Within DFT-r2SCAN, a Ga atom (bonded to 4 O; 3.85 Å from the defect) at an O vacancy holding one H (charge +1; as H on metal; the missing O was bonded to 1 In, 1 Ga and 1 Zn; nearest metals In at 2.1 Å, Zn at 2.4 Å, Ga at 3.3 Å, In at 3.5 Å and Zn at 3.7 Å) in amorphous InGaZnO4 of low density (5.24 g/cm³) (remark: not checked against measurements; a learned potential made the glass; includes a lasting rearrangement of the glass; without the cell's charged background, about 0.2 eV higher per unit of positive charge; with the core hole its sign may differ) is found to have an initial-state Ga 1s core-level shift (CLS) from the mean Ga binding energy in the defect-free film of 0.22 eV and an initial-state contribution to the Ga 1s binding energy shift, referenced to the same atom with no defect present of 0.10 eV.